Simulation summary

| crystal | symmetry | theory | average electron effective mass [m0] |
|---|---|---|---|
| orthorhombic SrSbO2Cl | Cmcm | DFT-r2SCAN | 0.83 |